Simulation summary

gaseous ZrCl2Br, name: bromodichlorozirconium | binary-encounter-Bethe (BEB) theory on G0W0 levels//ωB97X-D3(BJ) (remark: not checked against measurements) | total electron impact ionisation cross-section at 70 eV 15.6 Å² | total electron impact ionisation cross-section at 100 eV 14.7 Å² | total electron impact ionisation cross-section at 200 eV 11.2 Å² | total electron impact ionisation cross-section at 500 eV 6.39 Å² | total electron impact ionisation cross-section at 1000 eV 3.82 Å²
bixbyite In2O3, Mo–vacancy complex (Mo(In)–V(In)), charge +1, spin 1/2, on the In site with 6 O at a mean 2.18 Å and the In site with 6 O at a mean 2.19 Å, about C1 symmetry, nucleus: In with 6 O at 2.15 to 2.20 Å, 4.51 Å from the atom with the most spin | r2SCAN on HSE06 geometries (remark: this charge is never the stable one; the isotropic part lacks core polarization) | A_iso(¹¹⁵In) -33.3 MHz | ¹¹⁵In dipolar hyperfine coupling T (A∥ = A_iso + 2T) 1.45 MHz
SiH3_ad on the CoSi(100) facet terminated by both Co and Si and already bearing CH2CHCH2 at a surface density of 3.4 nm⁻², periodic surface cell of 1.17 square nanometres | rev-vdW-DF2 (remark: the layer rearranges into a higher form than its reference, and a lower one may exist) | minimum adsorbate–surface Si–Co distance 2.29 angstrom | shortest silicon-silicon bond from adsorbate to surface 2.49 angstrom | minimum adsorbate–surface H–Co distance 1.60 angstrom | largest Si-H bond length inside the adsorbate 1.73 angstrom
V_N + F near the Si3N4/Si(001) interface, a-Si3N4 side of interface 1, d = 3.7 Å | HISS (remark: one site in one model; one charge is only metastable; the same calculation in HSE06 missed its lab check) | energy of the +1/0 charge transition level above the valence-band maximum of silicon -0.49 eV
Zr(NEtMe)4 adsorbed on fluorinated rutile SnO2(110), with 4.7 terminal F and 4.7 bridging F per nm², adsorbed without dissociation, 0.58/nm² | r2SCAN+rVV10 (remark: a lower structure may have been missed; at best metastable, as a reacted form is lower in r2SCAN+rVV10) | dispersion component of the adsorption energy from the nonlocal correlation functional -0.92 eV
a-In-Zn-O (cation ratio In:Zn = 2:1), O atom (bonded to 4 In; 3.71 Å from the defect) at an O vacancy (charge +2; the missing O was bonded to 2 In and 2 Zn; nearest metals Zn at 2.1 Å, In at 2.4 Å, Zn at 2.5 Å, In at 2.7 Å and In at 3.2 Å) | r²SCAN (remark: such values missed their lab check; a learned potential made the glass; the sign means little, as η is near 1) | ¹⁷O quadrupole coupling C_Q (eQV_zz/h) 2.00 MHz | EFG tensor asymmetry 0.92
amorphous In-Zn oxide (In:Zn = 1:2), Zn atom (neighbours O at 1.94, 1.97, 2.08 and 2.22 Å; H at 1.75 Å; nearest metal Zn at 2.81 Å; 1.75 Å from the defect) at interstitial H (charge -1; as H on metal; nearest metals Zn at 1.8 Å, In at 2.0 Å, In at 2.1 Å, Zn at 2.9 Å and Zn at 2.9 Å) | LAK on r2SCAN geometries (remark: such values missed their lab check; a learned potential made the glass; usually not the lowest form at this charge; includes a lasting rearrangement of the glass; the sign means little, as η is near 1) | QCC C_Q for Zn-67 -14.1 MHz | EFG tensor asymmetry 0.91
Re (space group P63/mmc), Mn migration by the vacancy mechanism, on Re's site, paired with a vacancy of Re | PBEsol on r2SCAN geometries (remark: not checked against measurements) | activation energy for migration in three dimensions 1.60 eV | peak energy of the highest impurity–vacancy exchange step, measured from the most strongly bound impurity–vacancy pair 1.44 eV | solute–vacancy binding energy (positive = attractive) 0.05 eV
4H-SiC, F–Sc complex (F(C)–Sc(Si)), ground-state structure at each charge state q | HSE (remark: not checked against measurements) | minimum principal component of the elastic dipole tensor, charge state +2, Fermi level at the valence band maximum (positive for expansion) 7.2 eV | elastic dipole tensor, middle principal component, q = +2, EF at VBM, positive if the defect expands the lattice 19.6 eV | highest elastic dipole principal value for the defect with charge +2, Fermi level at the top of the valence band (expansion positive) 20.9 eV
AlSb (space group F-43m), interstitial Fe, charge +1, 3 unpaired electrons, no free-carrier scattering, 1e20 defects/cm³ | r2SCAN + T-matrix and Boltzmann transport (remark: this method missed its lab check on dopants that give free carriers; the defect's scattering is probably a little low; leaves out scattering by the defect's spin or reorientation) | lattice thermal conductivity (T = 300 K, boundary mean free path Λb = 20 nm) 4.82 W m-1 K-1 | lattice thermal conductivity (T = 300 K, boundary mean free path Λb = 100 nm) 10.8 W m-1 K-1 | lattice thermal conductivity (T = 300 K, boundary mean free path Λb = 1000 nm) 20.7 W m-1 K-1
isolated Ag atom adsorbed on 1L-MoS2 at +1.5% biaxial strain | HSE06+D3(BJ)//r2SCAN+rVV10 (remark: the same calculation in r2SCAN+rVV10 missed its lab check on metal adatoms) | energy change on adsorbing an isolated atom on the surface (negative if bound) -0.874 eV
amorphous InGaZnO4 surface at a coverage of 6.9 OH per nm², surface O atom (bonded to Ga, and to Si of the adsorbate; 0.4 Å above the adsorbate-free surface's top heavy atom) beside the adsorbed product of the step O-SiHCl2* + H2O → O-SiHCl(OH)* + HCl (earlier: SiHCl3 binds at O-H and loses Cl as HCl), coverage = 0.86/nm2 | HSE06 ΔSCF on r2SCAN+rVV10 geometries (remark: its lab check passed, but had no case like this; one small patch, and a learned potential made the glass; the surface is metastable, as it has a lower form; the product may have lower forms) | BE(O 1s) relative to E_vac of the surface prior to adsorption (single-line experimental calibration) 536.13 eV | ΔBE(O 1s) vs. the substrate peak 1.60 eV
reaction SiH3CH3* → CH3* + SiH3* on Si-terminated MnP-type RhSi(011) (axes b < a < c) precovered with 10.1 F per nm², periodic surface cell of 1.58 square nanometres | harmonic transition-state theory on r2SCAN+rVV10//rev-vdW-DF2 (remark: the same calculation in rev-vdW-DF2 missed its lab check on clean surfaces' barriers; the layer has a lower arrangement that the search missed; the saddle has no imaginary mode on a rigid slab; the surface itself rearranges; counts from the reactant's rearranged layer; the top may be too high, as its layer is in a higher form than the reactant's; may include a further rebuilding of the surface) | log10 γ (reaction probability per gas-phase collision with the surface, no blocking by the layer, 300 °C) -12.7
an N vacancy with added 2 F near the interface of Al2O3 on Al0.25Ga0.75N(0001), 1.5 Å into the Al0.25Ga0.75N from interface 1, the Ga face, (0001), of Al0.25Ga0.75N against Al2O3 | HISS (remark: one site in one model; the defect moves or rebonds away from this site; not checked against measurements) | binding energy of 2 F relative to free atoms (positive = bound), in charge state +2 before and after 6.65 eV
m-ZrO2, Ga–vacancy complex (Ga(Zr)–V(O)), charge -2, spin 1/2, on the O site with 3 Zr at a mean 2.09 Å, about C1 symmetry, nucleus: Zr with 7 O at 2.04 to 2.27 Å, 3.46 Å from the atom with the most spin | PBEsol on HSE06 geometries | spin-up minus spin-down electron count in the atom's Voronoi cell 0.018 electrons
ordered Hf0.5Zr0.5O2 (space group Pc, no. 7), Ga–Y complex (Ga(Hf)–Y(Zr)), polar orthorhombic phase, Hf and Zr in alternate (001) planes, charge -1, spin 1/2, about C1 symmetry, nucleus: O with 2 Hf at 2.03 to 2.23 Å and 1 Zr at 2.18 Å, 2.51 Å from the atom with the most spin | DD-PBE0 on HSE06 geometries (remark: this charge is never the stable one) | isotropic ¹⁷O HFCC -20.3 MHz | ¹⁷O dipolar hyperfine coupling T (A∥ = a_iso + 2T) -20.4 MHz | spin-up minus spin-down electron count in the atom's Voronoi cell 0.119 electrons
acetylacetonate deligation of adsorbed Al(acac)(CH3) to Al(CH3)* + acac* on the Ru(10-11) surface, acac: acetylacetonate | rev-vdW-DF2 (remark: the barrier may be too low, as DFT didn't follow the whole path) | Al-O bond length in the transition state (breaking bond) 3.28 angstrom | abs(ν_imag) at the TS, rigid slab 42 cm⁻¹ | net Bader charge of the adsorbate at the transition state 0.02 e | ZPE correction to the forward barrier -0.06 eV
H-covered Si(110) (one H on each first-layer Si) after incorporating 0.8 HF units per nm² of surface, recoil ejection of H from the surface, H atom 1.14 Å below the topmost atom, with 1 H-Si bond to the surface, recoil along the outward surface normal, 1.25 nm² cell, 0 K | HSE06 on r2SCAN geometries (remark: the same calculation in r2SCAN missed its lab check on differences between elements' cohesive energies) | energy to remove a neutral H atom to infinity without relaxation 3.67 eV
Y-O bond scission by aqueous OH⁻ in Y(OH)2(H2O)-OSi(OH)3 (a model cluster for Y silicate), 3 additional explicit water molecules, 1 M etchant, hydrolysis | LC-ωPBE-D3(BJ)/SMD//B3LYP-D4 (remark: this method missed its lab check; includes the metal's uptake of water; the metal may hold too few waters; forms with a further bridge, which can be much lower, were left out) | ΔG of the product complex vs. separated reactants (25 °C) -42.6 kJ/mol
clean Ir(111), ordered monolayer of the phosphonic acid C18H39O3P (R-PO(OH)2 → RPO3H* + ½ H2, R = octadecyl), 3.93 × 10¹⁴ molecules/cm², 1 per cell | rev-vdW-DF2 (remark: not checked against measurements; a thicker slab probably binds a little more strongly) | monolayer formation energy per molecule from the uncoated substrate and the vapor (negative values favorable) -2.75 eV | reaction energy per unit area relative to the uncoated surface and gas-phase molecules (negative = favorable) -10.8 eV/nm²
amorphous Si44O66 (SiOₓ, x = 1.5), reaction Si-O + NH3 → Si-NH2 + H-O of one molecule with one Si-O bond, one reaction site chosen for its low-lying saddle point, scissile bond 1.64 Å, target Si with a first shell of 3 O and 1 Si, leaving O shared by 2 Si at an angle of 141° | r2SCAN+rVV10 (remark: this method missed its lab check on reaction energies; the glass is a bond-switching model) | energy of the product minus that of the free molecule plus the empty glass 0.36 eV
HfS2 (P-3m1) with V on 2.08% of the Hf sites (3.1×10²⁰ cm⁻³), bulk layered crystal, periodic array of neutral dopants, at the undoped r2SCAN+rVV10 lattice, no spin-orbit coupling | TASK on r2SCAN+rVV10 geometries (remark: not checked against measurements) | doped-to-undoped conduction band velocity ratio at the filling level for one electron per dopant, corrected for supercell band folding 0.98 | retained spectral weight (unfolded conduction band, at the level for 1 electron/dopant) 88 % | V-derived fraction of the conduction band (CB) at the nominal Fermi level for one electron per impurity 2.0 % | projected weight of the undoped conduction band on the atom to be replaced, at the level one electron per dopant would reach 1.7 %
one Ta atom on free-standing monolayer 1H-MoS2 with one S vacancy in the top face, under 2% biaxial tensile strain | r2SCAN+rVV10 (remark: not checked against measurements; from below, a trap on the path costs more to leave; leaving the opening costs more) | penetration barrier from above, relative to the landing site 2.78 eV | activation energy for passing through the sheet from below, starting from the landing site 1.51 eV
N(CH3)2* → CH3NCH2* + H* on Al-terminated Al3Ta(110) with 17.2 Al/nm² preadsorbed, periodic surface cell of 1.4 square nanometres | harmonic transition-state theory on r2SCAN+rVV10//rev-vdW-DF2 (remark: the same calculation in rev-vdW-DF2 missed its lab check on clean surfaces' barriers; the surface itself rearranges; the barrier may be too high, as the path starts above the reactants' lowest state; the saddle has no imaginary mode on a rigid slab) | log10 of the backward rate constant in site⁻¹ s⁻¹ at 300 °C and unit coverages 4.3